We ran HSE06 on r²SCAN geometries on an O atom (neighbours Ga at 1.84 Å (which has 3 O), Ga at 1.86 Å (4 O), Zn at 2.14 Å (4 O); 1.97 Å from the defect) at an O vacancy (charge +1; the missing O was bonded to 2 Ga and 1 Zn; nearest metals Ga at 1.5 Å, Ga at 2.0 Å, Zn at 2.1 Å, Ga at 3.3 Å and Ga at 3.4 Å) in a-GaZnO (Ga:Zn = 1:1) (remark: not checked against measurements; a learned potential made the glass; this form is never the stable one in HSE06) and found that its ¹⁷O isotropic hfcc is -29.6 MHz, its ¹⁷O hyperfine tensor eigenvalue closest to zero is -17.9 MHz, its intermediate-magnitude ¹⁷O A-tensor principal component is -18.7 MHz and its largest-magnitude principal value of the ¹⁷O hyperfine tensor is -52.1 MHz.

When one Kr atom in threefold-coordinated (sp²) amorphous BN (bottleneck in one glass cell, ring composition 6 B + 6 N, center-to-nearest-atom distance 1.77 Å in the unperturbed host, shortest contact r(Kr···B) = 2.45 Å) is calculated with transition-state theory on r²SCAN+rVV10 (remark: not checked against measurements; the glass is a bond-switching model; uncertain by an order of magnitude or more; a real film may be far more permeable), the log10(P in mol/m/s/Pa) for the given cell, dilute-gas regime, 25 °C is -115.3, the log10(P in mol/m/s/Pa) for the given cell, dilute-gas regime, 200 °C is -78.1 and the log10(P in mol/m/s/Pa) for the given cell, dilute-gas regime, 400 °C is -59.2.

We ran ωB97M-V//r²SCAN+rVV10 on the reaction Ru(tmm)(CO)3 → Ru(tmm)(CO)2* + CO (Ru(tmm)(CO)3 = tricarbonyl(trimethylenemethane)ruthenium) at a full inhibitor layer of acetic acid (bound by AcOH + OH* → C2H3O2* + H2O; 3.9 per nm²) on amorphous Ta2O5 surface with an OH density of 4.7 nm⁻² (1.27 nm² supercell) (remark: not checked against measurements; one patch of a glass that a learned potential made; the reference layer relaxed to a lower form; the separated products may be too high; the slab has a lower form) and found that its reaction energy to the fully separated products, referenced to the separated reactants is 0.22 eV.

We ran r²SCAN with semicore states on an O atom (bonded to 1 In, 1 Ga and 1 Zn at 1.82 to 2.10 Å) (the higher in coupling of 2 such) in amorphous InGaZnO4 (defect-free, quenched sample 5) (remark: such values missed their lab check; a learned potential made the glass) and found that its electric quadrupole coupling constant C_Q of the O-17 nucleus is 5.82 MHz.

When CH2CC(C)CHCHC* → CH2CCCHCHC* + C* on Ni/Si-terminated NiSi(111) is calculated with rev-vdW-DF2 (remark: this method missed its lab check), the activation energy (Ea) relative to the adsorbed reactant state is 1.49 eV.

We ran RPBE//r²SCAN+rVV10 on the reaction Ge (adatom) + Si (top layer) → Ge (top layer) + Si (adatom) (an adatom's exchange into the top layer) on 2×1-reconstructed clean Si(001) surface at +3.0% biaxial in-plane strain (2.51 nm² surface cell) (remark: not checked against measurements; a bare dimer is flat rather than buckled in some state; its electronic state is in doubt; on this stretched face a flat dimer may be lower) and found that its reverse activation energy is 0.58 eV.

When the gas-phase ion-pair formation e⁻ + SnCl3(OMe) → SnCl3⁻ + OCH3⁺ (rearranged) + e⁻ is calculated with r²SCAN-D4//ωB97X-D3(BJ) (remark: not checked against measurements), the thermodynamic threshold (T = 0 K) is 6.25 eV.

When the reaction [C5H5N]H* + Hf(NMe2)4 → [C5H5N]Hf(NMe2)3* + HNMe2 (Hf(NMe2)4 = tetrakis(dimethylamido)hafnium) at a full inhibitor layer of pyridine (bound by pyridine + H* → C5H6N*; 1.4 per nm²), less one molecule per cell, on amorphous TiO2 surface with an OH density of 4.1 nm⁻² (supercell area 1.46 nm², p_gas = 10 Pa) is calculated with transition-state theory on optB88-vdW//r²SCAN+rVV10 (remark: not checked against measurements; a higher saddle may lie on the way; a product has no bond to the surface, and might desorb; from a constrained structure, not a true saddle; one patch of a glass that a learned potential made; with estimated vibrations), the log10 of the net turnover frequency in s⁻¹ at 150 °C, neglecting competing reactions is -0.7, the log10 of the net turnover frequency in s⁻¹ at 250 °C, neglecting competing reactions is 2.3 and the log10 of the net turnover frequency in s⁻¹ at 350 °C, neglecting competing reactions is 2.8.

We ran r²SCAN + Landauer transport on substitutional Ag on Ru sites at the Σ3 (112)[1-10] STGB in CsCl-structured RuAl (segregant areal density 2.29 nm^-2) (remark: this method missed its lab check on pure metals' clean boundaries; the solute hardly binds there; the solute's site lies off the boundary plane; may not be converged) and found that its RA_doped − RA_clean is 0.148 fΩ m², its RA product is 0.803 fΩ m², its mean reflection coefficient for electrons is 52.3 % and its Landauer conductance divided by cross-sectional area is 0.6518 ×10¹⁵ S/m².

We ran DFT (r2SCAN) on an O atom (bonded to 2 Ga and 1 Zn; 2.68 Å from the defect) at interstitial H (charge -1; as H on metal; nearest metals Zn at 1.6 Å, Zn at 1.7 Å, Zn at 2.4 Å, Zn at 2.8 Å and Ga at 3.5 Å) in a-GaZnO (Ga:Zn = 2:1) (remark: such values missed their lab check; a learned potential made the glass; usually not the lowest form at this charge; includes a lasting rearrangement of the glass) and found that its electric quadrupole coupling constant C_Q of the O-17 nucleus is 4.07 MHz and its electric-field-gradient (EFG) asymmetry η is 0.50.

We ran hybrid DFT (HSE06) on Y-site Sr in cubic yttrium(III) oxide (Wyckoff 8a site, 6-fold coordinated by O, mean neighbour distance 2.28 Å) (remark: a lower state may be missing; not checked against measurements) and found that its emission bandwidth at 300 K for electron capture by a center of charge 0 is 0.68 eV.

When Hf0.5Zr0.5O2 in the tetragonal P42/nmc structure with Fe replacing 6.25% of the cations, charge-balanced by vacancies on 1.56% of the O sites (stress-free, Hf15Zr15Fe2O63 SQS supercell, one configuration) is calculated with r²SCAN+rVV10, the effective coordination of Fe atoms is 4.3, the mean bond distance of Fe to its bonded neighbours is 1.947 Å, the effective coordination of Hf atoms is 6.5, the mean bond distance of Hf to its bonded neighbours is 2.128 Å, the effective coordination of Zr atoms is 6.7 and the mean bond distance of Zr to its bonded neighbours is 2.149 Å.

We ran PBE0-D3(BJ)//ωB97X-D3(BJ) on the gas-phase ion-pair formation e⁻ + Hacnac → CH3NHC(CH3)CHCO⁺ + CH3⁻ + e⁻ (parent molecule: 4-methylamino-3-penten-2-one) (remark: not checked against measurements) and found that its thermodynamic threshold (T = 0 K) is 9.20 eV.

We ran B3LYP-D4/C-PCM with no outer waters on aqueous [Zr(C2H5O2)(OH)3(H2O)] (distorted octahedral, singlet, ligand bound by 1 alcohol O and 1 alcohol OH, protonated at coordinated alcohol O; ligand, in any protonation state: ethylene glycol) and found that its bond length from Zr to the ligand's alcohol O is 2.041 Å, its bond length from Zr to the ligand's alcohol OH is 2.369 Å, its minimum zirconium–oxygen bond length to an OH ligand is 2.019 Å, its Zr–OH bond length (max) is 2.031 Å and its r(Zr–O_water) is 2.388 Å.

When the reaction O-H* + Ru(EtCp)2 → O-Ru(EtCp)* + EtCpH (Ru(EtCp)2 = bis(ethylcyclopentadienyl)ruthenium) at a full inhibitor layer of tris(dimethylamino)(methyl)silane (bound by SiMe(NMe2)3 + H* → SiC5H15N2* + C2H7N; 1.4 per nm²), less one molecule per cell, on amorphous SiO2 surface with an OH density of 4.1 nm⁻² (1.45 nm² supercell) is calculated with optB88-vdW//r²SCAN+rVV10 (remark: not checked against measurements; one patch of a glass that a learned potential made; the slab has a lower form), the ETS relative to the separated reactants is 0.55 eV, the activation energy from the adsorbed state is 2.00 eV, the ΔE_rxn (separated reactants → adsorbed products) is -0.70 eV and the reaction energy to the fully separated products, referenced to the separated reactants is 1.32 eV.

When Rh(CH3C(O)CHC(CH2)O)(C2H4)2 adsorbed on Rh(111) precovered with 23.5 B per nm² (1.57 nm² cell) is calculated with rev-vdW-DF2 (remark: the surface itself rearranges; the layer rearranges into a lower form than its reference; the search may have missed a lower arrangement of the layer), the closest Rh(ads)–B(surf) contact is 2.09 Å, the closest C(ads)–B(surf) contact is 1.61 Å, the closest O(ads)–B(surf) contact is 1.40 Å, the maximum Rh-C bond length within the adsorbate is 2.31 Å, the longest C-C bond length in the adsorbate is 1.53 Å and the maximum Rh-O bond length within the adsorbate is 2.27 Å.

When an isolated pair of neutral He and B atoms (lowest electronic state found, positive if the B end is positive) is calculated with scalar-relativistic r²SCAN, the dipole at 1.2 Å internuclear separation is -2.76 D, the dipole at 1.3 Å internuclear separation is -2.40 D, the dipole at 1.4 Å internuclear separation is -2.04 D, the dipole at 1.5 Å internuclear separation is -1.69 D, the dipole at 1.6 Å internuclear separation is -1.39 D and the dipole at 1.8 Å internuclear separation is -0.90 D.

We ran ωB97X-D3(BJ) on gaseous AlMe(PH3)⁺ (doublet, cation of: methyl(phosphine)aluminium) and found that its Al-C internuclear distance is 1.938 Å, its Al-P internuclear distance is 2.517 Å and its carbon–aluminum–phosphorus angle is 108 °.

When gaseous Ir(Me-amd)2⁺ (singlet, cation of: bis(N,N'-dimethylacetamidinato)iridium) is calculated with ωB97X-D3(BJ) (remark: a ground state's spin is unsure), the ZPVE is 7.261 eV.

When wurtzite AlN with Ca on 16.7% of the cation sites and Zr on 16.7% of the cation sites ((0001) film at -1% biaxial strain, one quasi-random Al32Ca8Zr8N48 cell) is calculated with DFT (r2SCAN) (remark: the same calculation in r2SCAN+rVV10 missed its lab check), the in-plane optical dielectric constant (perpendicular to c) is 5.08 and the electronic contribution-only relative permittivity ε∞,33, 3 ∥ c is 5.23.

When the gas-phase dissociative ionization e⁻ + SiH2(OEt) → SiH(OEt)⁺ + H + 2 e⁻ is calculated with ωB97M-V//ωB97X-D3(BJ) (remark: not checked against measurements), the thermodynamic threshold (T = 0 K) is 10.48 eV.

We ran B2GP-PLYP-D3(BJ)//ωB97X-D3(BJ) on the gas-phase dissociative ionization e⁻ + POCl3 → PCl3⁺ + O + 2 e⁻ (remark: not checked against measurements) and found that its thermodynamic threshold (T = 0 K) is 14.88 eV.

When F replacing O in the TiN(001)/m-HfO2(010)/TiN(001) MIM stack (in the m-HfO2 dielectric, 7.3 Å from the terminating plane of the electrode at interface 1, first shell of 3 Hf, density per area 9.4×10¹³ cm⁻²) is calculated with DFT (r2SCAN) (remark: one site in one model), the charge state of the defect when the electrode sets the Fermi level is 1 e, the Bader charge transfer from defect to electrode, in electrons gained by the electrode is 0.43, the QTAIM atomic charge of F is -0.81 e and the nearest-neighbour distance of the F atom (F–Hf) is 2.15 Å.

When a N interstitial defect adjacent to substitutional Sb in silicon (μ_tot(q = +2) = 0 μB, μ_tot(q = +1) = 1 μB) is calculated with DD-r²SCAN, the (+2/+1) double donor level above the valence band is 0.09 eV and the (+2/+1) double donor level below the conduction band is 1.06 eV.

When a Zn atom (bonded to 5 O; 3.49 Å from the defect) at an O vacancy (charge 0; the missing O was bonded to 3 In and 2 Zn; nearest metals In at 1.5 Å, Zn at 2.2 Å, Zn at 2.3 Å, In at 2.6 Å and In at 2.6 Å) in amorphous In-Zn oxide (In:Zn = 1:5) is calculated with HSE06 on r²SCAN geometries (remark: such values missed their lab check; a learned potential made the glass), the ⁶⁷Zn C_Q is 13.1 MHz.

When CrB-type nickel monoboride is calculated with TASK (remark: not checked against measurements), the a-axis ρ₀λ figure of merit in the constant-mean-free-path approximation is 14.0 ×10⁻¹⁶ Ω m², the b-axis ρ₀λ figure of merit in the constant-mean-free-path approximation is 10.5 ×10⁻¹⁶ Ω m², the c-axis ρ₀λ figure of merit in the constant-mean-free-path approximation is 8.59 ×10⁻¹⁶ Ω m² and the product of bulk resistivity and electron mean free path, averaged over current directions, with constant mean free path is 10.6 ×10⁻¹⁶ Ω m².

We ran r²SCAN + Boltzmann transport with a constant relaxation time on tetragonal Li2AgSn2 [I41/amd] (geometry optimized at the r²SCAN level) (remark: this method missed its lab check on Hall coefficients for a constant mean free path) and found that its weak-field ordinary Hall coefficient at 295 K with the magnetic field along the a axis is 4.66 ×10⁻¹⁰ m³/C, its low-field ordinary Hall coefficient RH at 295 K for B ∥ c is 3.17 ×10⁻¹⁰ m³/C and its ordinary RH at 295 K (low-field limit, directional average, negative if electron-like) is 4.16 ×10⁻¹⁰ m³/C.

When the gas-phase reaction Ge(NMe2)2 → Ge(NMe2) + NMe2 is calculated with a collision-limit estimate on CCSD(T)//PBE0-D3(BJ) (remark: not checked against measurements), the upper bound on log10(k∞/s⁻¹) at 200 °C is -12.0, the upper bound on log10(k∞/s⁻¹) at 300 °C is -6.5 and the upper bound on log10(k∞/s⁻¹) at 400 °C is -2.7.

When the gas-phase dissociative ionization e⁻ + Mo(iPr)F5 → Mo(iPr)F4 + F⁺ + 2 e⁻ is calculated with B2GP-PLYP-D3(BJ)//ωB97X-D3(BJ) (remark: not checked against measurements), the thermodynamic threshold (T = 0 K) is 20.72 eV.

When wurtzite Al0.75Sc0.25N with Gd on 4.17% of the cation sites (stress-free, one quasi-random Al34Sc12Gd2N48 cell, single domain) is calculated with hybrid DFT (HSE06) (remark: not checked against measurements), the elastic tensor component C11 is 314 GPa, the elastic tensor component C12 is 144 GPa, the elastic tensor component C13 is 128 GPa, the elastic tensor component C33 is 241 GPa and the elastic tensor component C44 is 101 GPa.

When an O atom (bonded to 4 In; 3.66 Å from the defect) at interstitial H (charge -1; as a hydroxyl; nearest metals In at 2.6 Å, Ga at 2.6 Å, Ga at 2.8 Å, In at 2.8 Å and In at 3.1 Å) in amorphous multicomponent oxide with In, Ga and Zn cations in a mole ratio of 10:1:1 is calculated with DFT (r2SCAN) (remark: such values missed their lab check; a learned potential made the glass; it may ionize in a larger cell; metals trap two of the electrons, and in HSE06 such forms are almost never as stable as charge +1; includes a lasting rearrangement of the glass), the electric quadrupole coupling constant C_Q of the O-17 nucleus is 2.23 MHz and the electric-field-gradient (EFG) asymmetry η is 0.25.

When interstitial H atom in the vicinity of the a-HfO2/a-InGaZnO4 interface (5.8 Å into the amorphous InGaZnO4 from interface 2, bonded to 1 O at charge +1, bonded to 1 O at charge -1, Fermi level at the VBM of amorphous InGaZnO4, against H2 molecules) is calculated with DFT (r2SCAN) (remark: one site in one model; not checked against measurements), the formation energy for a defect charge of +1 is -2.61 eV.